Within HISS + one-dimensional multiphonon theory with HSE06 coupling, Au substituting for Ti (AuTi) in rutile titanium(IV) oxide (magnetic moment 1 μB in charge state 0 and 0 μB in charge state -1, metastable configuration in charge states 0 and -1) (remark: one charge is never the lowest (negative U); depends on the cell's size; a lower state was found; from an extrapolated curve; depends on where the coupling is taken; such values missed their lab check badly, and real capture can be far faster) is found to have a direct multiphonon capture cross-section at 300 K (electron capture at charge 0) of 3.5e-18 cm².

Within HSE06 on r2SCAN geometries, an O atom (bonded to 3 In and 1 Ga; 3.54 Å from the defect) at an O vacancy (charge +2; the missing O was bonded to 2 In and 2 Ga; nearest metals Ga at 2.3 Å, Ga at 2.3 Å, In at 2.4 Å, In at 2.4 Å and In at 3.6 Å) in a-In-Ga-O (cation ratio In:Ga = 2:1) (remark: such values missed their lab check; a learned potential made the glass) is found to have a quadrupole coupling C_Q of ¹⁷O of 2.58 MHz.

Ir in solid solution in ZrC (zirconium(IV) carbide) (Fm-3m) (rich limits from the elemental reference phases or the onset of spontaneous vacancy formation, neglecting secondary compound phases) was studied in RPBE on r2SCAN geometries (remark: the same calculation in r2SCAN missed its lab check), where its equilibrium activation energy of diffusion by C vacancies, from its most stable site (Zr-rich) equals 2.58 eV and its equilibrium activation energy of diffusion by C vacancies, from its most stable site (C-rich) equals 5.21 eV.

Within DD-PBE0 on HSE06 geometries, C substituting for O adjacent to an interstitial K atom (C_{O}–K_{i}) in α-quartz silicon(IV) oxide (P3221) (charge 0, spin 1/2, about C1 symmetry, nucleus: Si with 3 O at 1.60 to 1.64 Å and 1 C at 1.84 Å, 1.84 Å from the atom with the most spin) (remark: the isotropic part lacks core polarization) is found to have an isotropic ²⁹Si hyperfine coupling a of 45.5 MHz and an axial ²⁹Si hyperfine coupling b (A∥ = a + 2b) of -1.33 MHz.

Within RPBE on r2SCAN geometries, migration of the Sn interstitial in tantalum nitride Ta4N3 (I4/mmm) (vacancy-ordered rock-salt structure) (remark: not checked against measurements; a lower path may be missing) is found to have a migration barrier (within the (001) plane) of 3.49 eV, a upper bound on the migration barrier (in all three dimensions) of 4.79 eV and a solution energy at the highest saddle (against bulk Sn) of 11.81 eV.

Within RPBE, an individual Mn adatom at the Al(111) B-step with triangular microfacets (remark: the same calculation in r2SCAN+rVV10 missed its lab check on barriers; the adatom is metastable, as it's lower once it enters or rearranges the surface; it may sink or react before it hops) is found to have a hopping barrier on the upper terrace of 0.072 eV, a hopping barrier along the step's foot of 0.426 eV, a barrier for descending the step by a hop, from its upper edge of 0.294 eV, a Ehrlich-Schwoebel barrier by a hop (descent saddle less terrace saddle) of 0.239 eV, a barrier for descending the step by exchange, from its upper edge of 0.008 eV and a Ehrlich-Schwoebel barrier by exchange (descent saddle less terrace saddle) of -0.046 eV.

An N atom (bonded to 2 C and Sb, and to Cu of the surface; one of 2 alike) of intact adsorbed Sb(NMe2)3 on clean Cu(111) surface (1.14 nm⁻² coverage) was studied in RPBE ΔSCF on r2SCAN+rVV10 geometries (remark: its lab check passed, but had no case like this), where its core-level N 1s binding energy (from the Fermi level, calibrated to one measured line) equals 397.50 eV.

a bilayer of GaSe-type GaInSe2 (Se-Ga-In-Se from the bottom) midway between AbbA BccB and AbbA CaaC stacking (stacking listed bottom to top, anions in uppercase) was studied in rev-vdW-DF2 (remark: not checked against measurements), where its electrostatic potential step (vacuum above minus below) equals -364.5 mV.

one Pt atom adsorbed on Si(111) with each topmost Si atom capped by a single F was studied in transition-state theory on PBEsol with r2SCAN+rVV10's prefactor (remark: the same calculation in r2SCAN+rVV10 missed its lab check on barriers; the adatom is metastable, as it's lower once it enters or rearranges the surface; it lies within the top layers, so is no ordinary adatom; the saddle lies beneath the surface; an idealized termination), where its rate per path of hopping in the easiest direction (25 °C) equals 1.1e+07 s⁻¹, its rate per path of hopping in the easiest direction (100 °C) equals 1.3e+08 s⁻¹, its rate per path of hopping in the easiest direction (250 °C) equals 2.1e+09 s⁻¹ and its rate per path of hopping in the easiest direction (400 °C) equals 1e+10 s⁻¹.

Within DFT-LDA, the polar Pca2₁ phase of ZrO2 with 6.25 cat.% Ga and compensating vacancies on 1.56% of O sites ((001) thin film, in-plane biaxial strain 0%, one Zr30Ga2O63 quasirandom supercell, homogeneous ferroelectric switching along the polar/spacer layer-exchange path) (remark: not checked against measurements) is found to have a switching barrier of 26.7 meV per formula unit, an energy of the reversed state relative to the start, with the dopants left in place of 24.0 meV per formula unit and a spontaneous polarization (half the charge switched along c) of 44.1 μC/cm².

Within PBEsol ΔSCF on r2SCAN+rVV10 geometries, a Mg atom (in C5H5Mg; bonded to 5 C, and to 3 O of the surface) of the adsorbed product of the step O-H* + MgCp2 → O-Mg(C5H5)* + CpH on hydroxylated (001) surface of monoclinic HfO2 with 7.6 bridging OH groups per nm² (0.95 nm⁻² coverage) (remark: not checked against measurements; the product may have lower forms) is found to have a core-level Mg 2p3/2 binding-energy shift (relative to Mg bonded to 10 C in gaseous MgCp2) of -1.72 eV.

A Ga atom (with a share of the trapped electrons; neighbours O at 1.84, 1.88 and 1.95 Å; nearest metal Ga at 2.42 Å; 2.97 Å from the defect) at interstitial H (charge -1; as a hydroxyl; nearest metals Ga at 2.4 Å, Ga at 2.5 Å, Ga at 2.8 Å, Ga at 3.0 Å and Ga at 3.0 Å) in Ga2O3 in the amorphous phase was studied in DFT (r2SCAN) (remark: not checked against measurements; a learned potential made the glass; metals trap two of the electrons; includes a lasting rearrangement of the glass; without the cell's charged background, about 0.2 eV higher per unit of positive charge; with the core hole its sign may differ), where its initial-state Ga 1s binding-energy shift (relative to its element's mean in the defect-free film) equals 0.33 eV and its initial-state Ga 1s binding-energy shift (relative to the same atom without the defect) equals 0.11 eV.